Calculated properties

compound	system	theory	remark	result
Si impurity replacing Hf at the 180° DW on (010) in the polar o-phase (Pca2_1) of Hf0.5Zr0.5O2	with the tetragonal pattern kept and the polar layers in register, cations ordered in planes that alternate along c, at +1% biaxial strain across the polar axis, charge 0, defect at (0, 0, 0) of the non-polar parent's cell, one defect per 53 Å² of wall	r2SCAN+rVV10	not checked against measurements; the defect partly reverses its neighbours	energy difference between the two domains (absolute value) 0.000 eV
tetragonal P42/nmc phase of ZrO2 with Ge on 3.12% of the cation sublattice and charge-uncompensated vacancies on 3.12% of the O sublattice	zero pressure, one Zr31GeO62 SQS	HSE06	not checked against measurements	⟨ε_∞⟩ 5.06
Ruddlesden-Popper Ba4Sn3O10	stress-free, space group I4/mmm, the ideal Ruddlesden-Popper cell's axes a ≤ b, single domain at 0 K and fixed strain	LDA	not checked against measurements	b-axis large-signal dielectric constant κ for a ±1 MV/cm field swing 20.5; P_ind along b at 1 MV/cm 1.73 μC cm⁻²; energy storage density at 1 MV/cm along b 0.86 J/cm³
an isolated pair of neutral B and Sc atoms	lowest electronic state found, relative to the separate atoms	scalar-relativistic Hartree-Fock	not checked against measurements	pair potential V(r) at r = 1.4 Å 5.764 eV; pair potential V(r) at r = 1.5 Å 3.671 eV; pair potential V(r) at r = 1.6 Å 2.118 eV; pair potential V(r) at r = 1.8 Å 0.190 eV